Simulation summary

| Compound | Space group | Case | Functional | Remark | Result |
|---|---|---|---|---|---|
| B20 RuSi | - | Cr interstitial defect (Cr_i) | DD-RSH-CAM | an unsure finite-size correction; a lower state may be missing; spin-orbit coupling matters here, and is left out; less sure for a partly filled d or f shell; a charge may not be stable; this method missed its lab check | (+3/+2) CTL above the VBM 0.12 eV; (+3/+2) CTL below the CBM 0.35 eV |
| zinc oxide (ZnO) | - | Ru interstitial defect (Ru_i) | r2SCAN with HSE06 band edges | a lower state may be missing; less sure for a partly filled d or f shell; an unsure finite-size correction; the host's gap may be too narrow | (+3/+2) CTL above the VBM 1.05 eV; (+3/+2) CTL below the CBM 1.49 eV |
| zinc-blende GaAs | F-43m | B on Ga's site next to interstitial H, in its lowest form at each charge | r2SCAN | - | (+1/0) CTL above the VBM 0.15 eV; dε(+1/0)/dP, referenced to the VBM 11 meV/GPa; pressure coefficient of the (+1/0) transition level relative to the conduction band, as depth below the CBM 100 meV/GPa |
| beta-Si3N4 | P6_3/m | Mg on the Si site (Mg_Si), net spin 1 μB at charge -1 and 0 μB at charge -2 | HSE06 | - | (−1/−2) CTL above the VBM 1.40 eV; (−1/−2) CTL below the CBM 4.37 eV |
| monoclinic HfO2 | P21/c | interstitial Cr | DD-RSH-CAM | a lower state may be missing; less sure for a partly filled d or f shell; a charge may not be stable; this method missed its lab check | (+1/0) CTL above the VBM 6.02 eV; (+1/0) CTL below the CBM 0.76 eV; (0/−1) CTL above the VBM 6.18 eV; (0/−1) CTL below the CBM 0.61 eV |
| interstitial Ga in p-OSG (SiCOH), CH3/Si = 2/3 | - | mean over cells' lowest sites | DD-PBE0 on r2SCAN geometries | not checked against measurements; the glass is a bond-switching model | (+2/+1) CTL above the VBM 2.32 eV; (+1/0) CTL above the VBM 6.96 eV |
| interstitially incorporated Mo in amorphous TiO2 | - | mean over cells' lowest sites | r2SCAN | not checked against measurements; a learned potential made the glass; charge or spin leaves the guest in some cells | (+5/+4) CTL above the VBM 2.22 eV; (+4/+3) CTL above the VBM 2.42 eV |
| anatase TiO2 | I4_1/amd | Mn on the Ti site (Mn_Ti) | DD-RSH-CAM | less sure for a partly filled d or f shell; a charge may not be stable; this method missed its lab check | (+3/+2) CTL above the VBM 1.13 eV; (+3/+2) CTL below the CBM 3.53 eV; (+2/+1) CTL above the VBM 1.15 eV; (+2/+1) CTL below the CBM 3.51 eV |
| cubic Y2O3 | - | Zr on the Y site (Zr_Y), in its lowest form at each charge | HSE06 | its two charges lie on unlike sites or axes; not checked against measurements | (0/−1) CTL above the VBM 5.35 eV; dε(0/-1)/dP, referenced to the VBM 31 meV/GPa; pressure coefficient of the (0/-1) transition level relative to the conduction band, as depth below the CBM -2 meV/GPa |
| β-Ga2O3 | C2/m | interstitial C, net spin 1 μB at charge +1 and 0 μB at charge 0, in a metastable form at charge +1 | HISS | one charge is never the lowest (negative U); this method missed its lab check | (+1/0) CTL above the VBM 3.42 eV; (+1/0) CTL below the CBM 1.97 eV |
| tetragonal perovskite TiBaO3 | - | H on the O site (H_O), on the 1b site with 2 Ti neighbours at a mean 2.05 Å | r2SCAN with HSE06 band edges + a polaron self-interaction correction | the perfect host is probably unstable at 0 K; the host's gap is unsure; this method missed its lab check | (+1/0) CTL above the VBM 3.21 eV; (+1/0) CTL below the CBM 0.09 eV |
| zinc telluride (ZnTe) | - | I on the Te site (I_Te) | G0W0 from r2SCAN + r2SCAN+rVV10 relaxation energies | spin-orbit coupling matters here, and is left out; not converged with the cell's size; not checked against measurements | (+1/−1) CTL above the VBM 2.36 eV |